DFT results

1. Ru3Ni (Pmm2), -1.5% biaxial strain in the (001) plane: r²SCAN average volume per atom 12.7 Å^3/atom